Computed values

At the r2SCAN level, monoclinic V₄FeCo₃Pt₂Ni₆ (space group C2) shows an E_f of -0.19 eV/atom.

According to HSE06, trigonal Co₇Cu₃ (space group P3m1) (remark: doubtful: the cell isn't fully relaxed) has an E_f of -0.02 eV/atom.

At the LDA level, trigonal Mn₂SnF₆ (space group P3̄1m) (remark: doubtful: it includes the strain energy of another functional's geometry) shows an E_f of -2.38 eV/atom.

According to rev-vdW-DF2, monoclinic ZrTiS₂Se₂ (space group P2/m) has an E_f of -1.42 eV/atom.

At the PET-OMat-S (machine-learned potential) level, Au8CuSn2 (space group C2/m) shows an E_f of -0.06 eV/atom.

At the PBEsol level, Ba2TaS2Se2 (space group I4/mmm) shows an E_f of -1.67 eV/atom.

According to r2SCAN+SOC, monoclinic Ru₂Rh₃Pt₂ (space group C2/m) has an E_f of 0.00 eV/atom.

According to HSE06, tetragonal Hf₄VC₅ (space group I4/mmm) (remark: doubtful: it includes the strain energy of another functional's geometry) has an E_f of -0.85 eV/atom.

According to r2SCAN, monoclinic Pb₂HfZr₅O₁₄ (space group Pm) has an E_f of -3.31 eV/atom.

At the r2SCAN level, Ba2SbSnP (space group P21/m) shows an E_f of -0.99 eV/atom.

At the PET-OMat-S (machine-learned potential) level, rhombohedral Co₄ZnGa₃ (space group R3̄m) shows an E_f of -0.23 eV/atom.

At the r2SCAN-L level, orthorhombic Ni₂VP₃ (space group Pmc2₁) (remark: doubtful: it includes the strain energy of another functional's geometry) shows an E_f of -0.53 eV/atom.

According to r2SCAN+SOC, ScOsGe (space group P-62m) (remark: doubtful: it includes the strain energy of another functional's geometry) has an E_f of -0.69 eV/atom.

According to HSE06, orthorhombic TiIr₅ (space group Cmmm) (remark: doubtful: it includes the strain energy of another functional's geometry) has an E_f of -0.54 eV/atom.

At the PBEsol level, tetragonal In₄SnTe₅ (space group I4/mmm) shows an E_f of -0.28 eV/atom.

At the PET-OMat-S+D3(BJ) (machine-learned potential) level, Ga4NAs2Sb (space group I-42m) shows an E_f of -0.21 eV/atom.

At the r2SCAN level, Sc2Cu4Ni2Ge (space group C2/m) shows an E_f of -0.33 eV/atom.

According to r2SCAN+D3(BJ), monoclinic HfSn₂S₆ (space group C2/m) has an E_f of -0.98 eV/atom.

According to HSE06, monoclinic NbW₄ (space group C2/m) (remark: doubtful: it includes the strain energy of another functional's geometry) has an E_f of -0.05 eV/atom.

At the MACE-MPA-0 (machine-learned potential) level, tetragonal VRu₂Ga (space group P4₂/mmc) shows an E_f of -0.39 eV/atom.

At the PET-MAD-S 1.6 (machine-learned potential) level, trigonal LaScPd₂Ga₂ (space group P3̄m1) shows an E_f of -0.91 eV/atom.

According to HSE06, tetragonal AgCdHgAlTe₄ (space group I4̄) has an E_f of -0.47 eV/atom.

At the PBEsol level, monoclinic Pt₅In (space group C2/m) shows an E_f of -0.22 eV/atom.

At the SevenNet-0 (machine-learned potential) level, hexagonal Sc₃Pd₂AlGa₃ (space group P6̄) shows an E_f of -0.75 eV/atom.

According to PET-OMat-S (machine-learned potential), orthorhombic FeCo₄PtNi₆ (space group Immm) has an E_f of -0.04 eV/atom.

At the HSE06 level, TiAu2Cu (space group P4/mmm) (remark: doubtful: it includes the strain energy of another functional's geometry) shows an E_f of -0.28 eV/atom.

At the TM level, trigonal YZr₃Al₈ (space group P3m1) (remark: doubtful: it includes the strain energy of another functional's geometry) shows an E_f of -0.55 eV/atom.

According to PBEsol, tetragonal LaSc₃Co₄Ge₂Si₂ (space group I4mm) has an E_f of -0.72 eV/atom.

At the HSE06 level, monoclinic NaAlSe₂ (space group C2/m) shows an E_f of -1.18 eV/atom.

According to r2SCAN, orthorhombic Hg₆Zn₅CdSe₄Te₈ (space group Fmm2) has an E_f of -0.41 eV/atom.

At the PBEsol level, hexagonal ZrOsAs (space group P6̄2m) shows an E_f of -0.69 eV/atom.

According to PET-OMAD-S+D3(BJ) (machine-learned potential), a two-dimensional crystal of monoclinic CaCdI₄ (space group C2/m) (1 layer) has an E_f of -1.31 eV/atom.